DFT results

When Ti₃Si₃N₈ in P6̄ is calculated with PET-OMat-S (machine-learned potential), the Voigt–Reuss–Hill shear modulus is 58.35 GPa, the E_VRH is 158.0 GPa, the elastic modulus C11 is 255.1 GPa, the elastic modulus C12 is 156.9 GPa, the elastic modulus C13 is 111.6 GPa and the elastic modulus C33 is 353.0 GPa.